Computed values

HSE06 run on interstitial H near the interface of amorphous Al2O3 on β-Ga2O3(-201), 4.3 Å into the β-Ga2O3 from interface 1, bonded to 1 O at charge +1, bonded to 2 Ga at charge -1 (remark: one site in one model; shallow levels aren't counted) finished: stable charge across the gap of β-Ga2O3 = 1 e